DFT results

BaLa3Se4 (space group P63/mmc)
functional: r²SCAN+rVV10
mass density: 6.08 g cm⁻³
E_hull (compound itself excluded from the hull): 25 meV/atom
energy of cohesion: 5.49 eV per atom
total density of states (TDOS) at EF: 0.54 per eV per atom

ScOI (space group Pmmn, #59)
functional: r²SCAN+rVV10
mass density: 4.52 g cm⁻³
E_hull (compound itself excluded from the hull): 26 meV/atom
energy of cohesion: 5.63 eV per atom

MnCrB3 (space group Cmcm, #63), non-spin-polarized
functional: r2SCAN
mass density: 6.12 g cm⁻³
energy of cohesion: 5.32 eV per atom
total density of states (TDOS) at EF: 0.599 per eV per atom

alpha-CrSr2O4
functional: r2SCAN
mass density: 5.38 g cm⁻³
E_hull (compound itself excluded from the hull): -8 meV/atom
energy of cohesion: 5.44 eV per atom
total density of states (TDOS) at EF: 0.22 per eV per atom

AlPt7Ca2P3 (space group I-4m2, #119)
functional: r2SCAN
mass density: 11.99 g cm⁻³
E_hull (compound itself excluded from the hull): -18 meV/atom
energy of cohesion: 5.45 eV per atom
total density of states (TDOS) at EF: 0.30 per eV per atom

ZnAg2GeTe2Se2 (space group C2, #5)
functional: r²SCAN+rVV10
mass density: 5.87 g cm⁻³
E_hull (compound itself excluded from the hull): 60 meV/atom
energy of cohesion: 3.04 eV per atom

delafossite CeKS2
functional: r2SCAN
mass density: 3.55 g cm⁻³
E_hull (compound itself excluded from the hull): -133 meV/atom
energy of cohesion: 4.84 eV per atom

MgTb2 (space group I4/mmm, #139)
functional: r2SCAN
mass density: 6.46 g cm⁻³
total density of states (TDOS) at EF: 0.95 per eV per atom

CaYb2O4 (space group Pnma)
functional: r2SCAN
mass density: 8.08 g cm⁻³
E_hull (compound itself excluded from the hull): 40 meV/atom
energy of cohesion: 5.86 eV per atom
measured: density = 7.97 g/cm³ (CaFe2O4 type, X-ray density, X-ray diffraction)

InAg4Mg (space group C2/m, #12)
functional: r2SCAN
mass density: 8.68 g cm⁻³
E_hull (compound itself excluded from the hull): 5 meV/atom
energy of cohesion: 2.70 eV per atom
total density of states (TDOS) at EF: 0.25 per eV per atom

double perovskite BiNdSr2O6
functional: r²SCAN+rVV10
mass density: 6.72 g cm⁻³
E_hull (compound itself excluded from the hull): -24 meV/atom

HfTaV4 (space group F-43m)
functional: r2SCAN
mass density: 10.02 g cm⁻³
E_hull (compound itself excluded from the hull): 48 meV/atom
energy of cohesion: 5.52 eV per atom
total density of states (TDOS) at EF: 1.48 per eV per atom

V5Mo4Al (space group P4/mmm)
functional: r²SCAN+rVV10
mass density: 7.75 g cm⁻³
E_hull (compound itself excluded from the hull): 33 meV/atom
energy of cohesion: 5.40 eV per atom
total density of states (TDOS) at EF: 0.53 per eV per atom

Ti8MgCa3F40 (space group Cm, #8)
functional: PBE0
mass density: 2.68 g cm⁻³
E_hull (compound itself excluded from the hull): 39 meV/atom

langasite-type ZrGa5La3O14
functional: r²SCAN+rVV10
mass density: 5.88 g cm⁻³
E_hull (compound itself excluded from the hull): 23 meV/atom
energy of cohesion: 6.13 eV per atom

IrHf23N12 (space group Pmm2, #25), non-spin-polarized
functional: r2SCAN
mass density: 13.55 g cm⁻³
energy of cohesion: 7.14 eV per atom
total density of states (TDOS) at EF: 0.378 per eV per atom

La2CaGeO6 (space group P21/c, #14)
functional: r2SCAN
mass density: 6.14 g cm⁻³
E_hull (compound itself excluded from the hull): 43 meV/atom
energy of cohesion: 6.19 eV per atom

Co5Fe6Mn (space group Cmmm, #65)
functional: r2SCAN
mass density: 8.20 g cm⁻³
E_hull (compound itself excluded from the hull): 62 meV/atom
energy of cohesion: 4.71 eV per atom
total density of states (TDOS) at EF: 0.46 per eV per atom

CaAl2O4 (space group P21/m)
functional: r2SCAN
mass density: 3.64 g cm⁻³
E_hull (compound itself excluded from the hull): -13 meV/atom
energy of cohesion: 6.27 eV per atom
measured: CaAl2O4 (P21/c): density = 2.98 g/cm³

AuGaO2 (space group P63/mmc)
functional: r2SCAN
mass density: 10.31 g cm⁻³
E_hull (compound itself excluded from the hull): 3 meV/atom
energy of cohesion: 4.32 eV per atom

Al8Cu4Nd (space group I4/mmm, #139)
functional: r2SCAN
mass density: 5.15 g cm⁻³
E_hull (compound itself excluded from the hull): -3 meV/atom
total density of states (TDOS) at EF: 0.24 per eV per atom

Sn2CoLa (space group P4/nmm, #129)
functional: r²SCAN+rVV10
mass density: 7.63 g cm⁻³
E_hull (compound itself excluded from the hull): 126 meV/atom
energy of cohesion: 4.49 eV per atom
total density of states (TDOS) at EF: 0.25 per eV per atom

PbGaSr2N (space group P21/m, #11)
functional: r2SCAN
mass density: 5.91 g cm⁻³
E_hull (compound itself excluded from the hull): -2 meV/atom
energy of cohesion: 3.54 eV per atom
total density of states (TDOS) at EF: 0.09 per eV per atom

Al5Au3Zr2 (space group Cmc21, #36)
functional: r²SCAN+rVV10
mass density: 8.63 g cm⁻³
E_hull (compound itself excluded from the hull): 14 meV/atom
energy of cohesion: 4.79 eV per atom
total density of states (TDOS) at EF: 0.26 per eV per atom